Computed values

| compound | symmetry | system | functional | remark | result |
|---|---|---|---|---|---|
| diamond cubic Si | Fd-3m | interstitial Hf atom, charge 0, spin 1, about C3v symmetry, nucleus: Si with 4 Si at 2.33 to 2.48 Å and 1 Hf at 2.82 Å, 2.82 Å from the atom with the most spin, mean of 3 alike | DD-PBE0 on HSE06 geometries | the ground state is unsure; sensitive to the k-mesh | net spin on the atom (in its Voronoi cell) 0.068 electrons |
| 4H-SiC | P6_3mc | N substituting for C next to a Si vacancy, 4H polytype, charge 0, spin 3/2, on the hexagonal site of C and the quasi-cubic site of Si, about Cs symmetry, nucleus: Si with 4 C at 1.85 to 1.89 Å, 1.85 Å from the atom with the most spin, mean of 4 alike | DFT-HSE06 | a state with opposed spins is lower; not HSE06's ground state | net spin on the atom (in its Voronoi cell) 0.012 electrons; net s spin on the atom (in its PAW sphere) -0.004 electrons; net p spin on the atom (in its PAW sphere) -0.009 electrons; net d spin on the atom (in its PAW sphere) 0.013 electrons |